| Formula | System | Functional | Remark | Result |
|---|---|---|---|---|
| amorphous SiOₓ with x = 1.75 (modelled as Si40O70) | reaction Si-O + H2O → Si-OH + H-O of one molecule with one Si-O bond, at one 1.62 Å bond picked as typical, with the attacked Si bonded to 4 O, and the leaving O to 2 Si at an angle of 125° to the bond, before the molecule comes | r²SCAN+rVV10 | the glass is a bond-switching model | Bader charge of the attacked Si 3.26 e; Bader charge of the leaving O -1.63 e |
| dimerized Si(100)-(2×1) surface saturated with one H atom per dimer atom | full inhibitor layer of butanal (bound by butanal + H* → C4H9O*), 1.18 nm² periodic slab, molecular surface concentration 6.8 nm⁻² | r²SCAN+rVV10 | this layer may not form | diameter of the widest opening once the most weakly held molecule is removed 2.0 Å; fraction of the surface covered by the molecules' van der Waals spheres 1; diameter of the widest opening 0.0 Å; mean height of the molecules' top atoms above the surface 7.0 Å |
| gaseous NbO(OMe) | name: methoxooxoniobium | r²SCAN-D4//ωB97X-D3(BJ) | not checked against measurements; a ground state's spin is unsure | adiabatic electron affinity 1.04 eV; anion vertical detachment energy 1.25 eV |
| clean ruthenium (0001) surface | reaction [C7H5O]* + Hf(NMe2)4 → NMe2* + [C7H5O]Hf(NMe2)3* (Hf(NMe2)4 = tetrakis(dimethylamido)hafnium) at a full inhibitor layer of benzaldehyde (bound by benzaldehyde → C7H5O* + ½ H2; 2.5 per nm²), simulation cell cross-section 1.57 nm² | optB88-vdW//r²SCAN+rVV10 | not checked against measurements; from a constrained structure, not a true saddle | transition-state energy (relative to the separated reactants) 1.30 eV; activation barrier (from the adsorbed state) 2.40 eV |
| amorphous indium gallium zinc oxide with an atomic ratio of In:Ga:Zn = 1:1:2 | O atom (bonded to 2 Ga and 1 Zn; 3.23 Å from the defect) at interstitial H (charge +1; as a hydroxyl; nearest metals Ga at 2.5 Å, Zn at 2.6 Å, Zn at 2.6 Å, Ga at 2.7 Å and In at 2.7 Å) | r2SCAN meta-GGA | such values missed their lab check; a learned potential made the glass | quadrupole coupling C_Q of ¹⁷O 4.69 MHz; field-gradient asymmetry η 0.56 |
| pristine C54 TiSi₂(001) | surface Ti atom (bonded to 7 Si, and to C of the adsorbate; level with the adsorbate-free surface's top heavy atom) beside intact adsorbed SiMe3(NHSiMe3), at a coverage of 0.64/nm² | r²SCAN ΔSCF on r²SCAN+rVV10 geometries | its lab check passed, but had no case like this; the thin slab distorts; the surface is metastable, as it has a lower form; a bond of the surface opens | core-level Ti 2p3/2 binding-energy shift (relative to the substrate's own line) 0.57 eV; initial-state part of the Ti 2p3/2 shift (relative to the substrate's own line) 0.94 eV; final-state (screening) part of the Ti 2p3/2 shift (relative to the substrate's own line) -0.37 eV |
| amorphous SiO2 with 4.1 F per nm² | etch step (*O)2SiF2 + Cl(g) → (*O)SiClF2 + *O• (Cl• breaking the Si-O back bond, from the Si side; once the site has reacted with 1 HF), at a site where one Si atom starts bonded to F at 1.56, F at 1.57, O at 1.60, O at 1.60 Å, 1.45 nm² cell | transition-state theory on HSE06-D3(BJ)//r²SCAN+rVV10 | this method missed its lab check on barriers; one patch of a glass that a learned potential made; one site of one small amorphous model; semilocal DFT tends to lower or remove radicals' barriers; the surface is metastable, as it has a lower form; without the halogen atom's spin-orbit coupling | log10 of the rate of crossing the barrier in s⁻¹ (from the gas at 1 Torr, per free site, 25 °C) -15.0; log10 of the rate of crossing the barrier in s⁻¹ (from the gas at 1 Torr, per free site, 250 °C) -7.0; log10 of the rate of crossing the barrier in s⁻¹ (from the gas at 1 Torr, per free site, 600 °C) -2.7 |
| 4H-carborundum | silver in an interstitial position | r2SCAN meta-GGA | - | distance from the Ag atom to its nearest neighbour, C (charge +2) 1.94 Å; distance from the Ag atom to its nearest neighbour, C (charge +1) 1.95 Å |